First-principles data

ZnMgSi<sub>2</sub>O<sub>6</sub> in #146 / DFT (PBEsol) / hole mass (harmonic mean over directions): 2.371 m_e